Calculations on GaIrO₄ (I4₁md) with r2SCAN yield a formation enthalpy of -1.35 eV per atom.
With r2SCAN, we obtain for Sr₂WO₅ (Pnma) a formation enthalpy of -2.96 eV per atom.
With r2SCAN, we obtain for LiYbCu2P2 (P-3m1) a formation enthalpy of -0.83 eV per atom.
With r2SCAN, we obtain for a random alloy of CuB₀.₈₇₅In₀.₁₂₅Se₂ (I4̄2d) a formation enthalpy of -0.20 eV per atom.
With r²SCAN+rVV10, we obtain for RhGeTe3 (R-3) a formation enthalpy of -0.30 eV per atom.
Calculations on TlBr3Cl (P1) with r²SCAN+rVV10 yield a formation enthalpy of -0.48 eV per atom.
Calculations on BiSbSe₃ (Pnma) with r²SCAN+rVV10 yield a formation enthalpy of -0.35 eV per atom.
Calculations on K₄NdDy₃Te₈ (R3̄m) with r²SCAN+rVV10 yield a formation enthalpy of -1.66 eV per atom.
Calculations on a random alloy of SrZr0.625Sn0.375O3 (I4/mcm) with r2SCAN (remark: The cell didn't keep the structure that is given, since the atoms of one kind of site moved 0.33 Å together, so its values are those of a distorted form) yield a formation enthalpy of -3.18 eV per atom.
Calculations on Gd₃RuO₇ (Cmc2₁) with r2SCAN yield a formation enthalpy of -2.96 eV per atom.
Calculations on a random alloy of Ba₅V₂.₅Cr₂.₅O₁₄ (P3̄m1) with r²SCAN+U (remark: The cell didn't keep the structure that is given, since the atoms of one kind of site moved 0.15 Å together, so its values are those of a distorted form) yield a formation enthalpy of -2.81 eV per atom.
With r²SCAN+rVV10, we obtain for a random alloy of W0.625Cr0.375Te2 (P63/mmc) a formation enthalpy of -0.11 eV per atom.